Simulation summary

formula	space group	system	method	remark	ΔHf [eV per atom]
Mn1 Ni5 Pt2	Cmmm, orthorhombic	-	MACE-MPA-0 (machine-learned potential)	-	-0.1
Cu1 Ni1 Si1 Sr1	R3m, rhombohedral	-	r2SCAN-L	doubtful: it includes the strain energy of another functional's geometry	-0.4
Cd1 O6 Sn3 Zn2	Cmm2, orthorhombic	-	rev-vdW-DF2	-	-1.2
Pt5SnSb	P4/mmm	-	SevenNet-l3i5 (machine-learned potential)	-	-0.3
MnRhPt6	I4/mmm	-	GGA-PBEsol	-	-0.2
HfGeSeTe3	Cmc21	-	r2SCAN+D3(BJ)	-	-0.6
ordered Hf1.5Zr0.5BiAs	P3m1, trigonal	-	r2SCAN meta-GGA	-	-0.8
Ge1 Si1 Ta1 W2	Pmc2_1, orthorhombic	-	PET-MAD-S 1.6 (machine-learned potential)	-	0.0
Al1 Nb1 O7 Sc2	C2/m, monoclinic	C2/m ordered phase, 100% dissimilar pairs	SevenNet-l3i5 (machine-learned potential)	-	-3.1
Co6 Fe1 Ga4 Mn1	I4/mmm, tetragonal	-	SevenNet-0 (machine-learned potential)	-	-0.2
C4 Hf1 Ta1 W2	C2/m, monoclinic	-	PET-OMat-S (machine-learned potential)	-	-0.4
Bi1 F1 Sr1 Zn1	P4/nmm, tetragonal	-	vdW-DF3-opt1	doubtful: it includes the strain energy of another functional's geometry	-1.8